Task: estimate the transition-state theory on optB88-vdW//r2SCAN+rVV10 result for the reaction O-[C5H10F3Si]* + MoCl5 → O-MoCl4* + [C5H10F3Si]Cl at a full inhibitor layer of (dimethylamino)dimethyl(3,3,3-trifluoropropyl)silane (bound by SiMe2(C2H4CF3)(NMe2) + H* → SiC5H10F3* + C2H7N; 2.1 per nm²), less one molecule per cell, on amorphous SiO<sub>2</sub> surface bearing 4.1 OH groups per nm² (1.45 nm² cell, gas at 10 Pa) (remark: not checked against measurements; one patch of a glass that a learned potential made; the slab has a lower form; with estimated vibrations).
Answer: log10 of the net rate per site in s⁻¹, ignoring competing reactions (250 °C) -12.8, log10 of the net rate per site in s⁻¹, ignoring competing reactions (400 °C) -10.2 and log10 of the net rate per site in s⁻¹, ignoring competing reactions (550 °C) -8.4

Task: estimate the transition-state theory on r2SCAN+rVV10 result for the reaction [C2H3O2]* + Ru(cymene)(chd) → [C2H3O2]Ru(cymene)* + chd (Ru(cymene)(chd) = (1,3-cyclohexadiene)(p-cymene)ruthenium) at a full inhibitor layer of acetic acid (bound by AcOH → C2H3O2* + ½ H2; 5.6 per nm²) on pristine (100) surface of TiN (1.78 nm² cell, gas at 10 Pa) (remark: not checked against measurements; from a constrained structure, not a true saddle; its electronic state is in doubt; the final products' energy is unknown; with estimated vibrations).
Answer: log10 of the net rate per site in s⁻¹, ignoring competing reactions (150 °C) -55.8, log10 of the net rate per site in s⁻¹, ignoring competing reactions (250 °C) -45.6 and log10 of the net rate per site in s⁻¹, ignoring competing reactions (350 °C) -38.7

Task: estimate the transition-state theory on optB88-vdW//r2SCAN+rVV10 result for (cyclopentadienyl)tris(dimethylamido)hafnium adsorbed on a full inhibitor layer of 1-hexyne (bound by BuCCH + OH* → C6H9* + H2O; 5.0 per nm²) on amorphous HfO<sub>2</sub> surface bearing 6.7 OH groups per nm² (1.19 nm² cell, gas at 10 Pa) (remark: not checked against measurements; one patch of a glass that a learned potential made; with estimated vibrations).
Answer: log10 of the equilibrium fractional coverage by the intact molecule, ignoring reactions (250 °C) -5.1

Task: estimate the optB88-vdW//r2SCAN+rVV10 result for the reaction SiH2(NEt2)2 → SiH(NEt2)2* + H* (SiH2(NEt2)2 = bis(diethylamino)silane) at a full inhibitor layer of butanethiol (bound by BuSH → C4H9S* + ½ H2; 6.1 per nm²) on bare (110) face of tungsten (1.48 nm² cell) (remark: not checked against measurements; from a constrained structure, not a true saddle; the inhibitors move aside, over an unknown barrier).
Answer: transition-state energy (relative to the separated reactants) 8.74 eV, activation barrier (from the adsorbed state) 9.40 eV and shift of the transition-state energy by the inhibitor (inhibited less uninhibited surface, each at its best site) 12.03 eV

Q: What does transition-state theory on r2SCAN+rVV10 give for tricarbonyl(trimethylenemethane)ruthenium adsorbed on a full inhibitor layer of butyl(dimethylamino)dimethylsilane (bound by SiMe2(nBu)(NMe2) → SiC8H20N* + ½ H2; 1.9 per nm²), less one molecule per cell, on bare (0001) face of ruthenium (1.57 nm² cell, gas at 10 Pa) (remark: not checked against measurements; with estimated vibrations)?
A: The log10 of the equilibrium fractional coverage by the intact molecule, ignoring reactions (250 °C) is 0.0.

Task: estimate the optB88-vdW//r2SCAN+rVV10 result for the reaction Ru(tmm)(CO)3 → Ru(tmm)(CO)2* + CO* (Ru(tmm)(CO)3 = tricarbonyl(trimethylenemethane)ruthenium) at a full inhibitor layer of p-toluidine (bound by toluidine → C7H8N* + ½ H2; 4.0 per nm²), less one molecule per cell, on bare (111) face of copper (1.48 nm² cell) (remark: not checked against measurements; the inhibitors move aside, over an unknown barrier).
Answer: reaction energy (from the separated reactants to the adsorbed products) -0.63 eV